1. thermal atomic layer deposition of Rh on Rh(111) using [RhCl(PF3)2]2 and CH3OH, doses: 10 Pa for 2 s then 100 Pa for 10 s, with 5 s purges: a mean-field microkinetic model on RPBE//rev-vdW-DF2 (worse than guessing on published processes) (remark: this model missed its lab check; no growth of Rh; that may be false, as this functional puts deposition too far uphill) net growth per cycle of rhodium at a deposition temperature of 100 °C 0.00 atoms/nm², net growth per cycle of rhodium at a deposition temperature of 200 °C 0.00 atoms/nm²